Calculations on Ti4CoNi3 (Pmma) with DFT (r2SCAN) yield a mean Bader basin volume (Ti) of 10.1 Å³, a mean Bader basin volume (Co) of 16.7 Å³ and a mean Bader basin volume (Ni) of 16.6 Å³.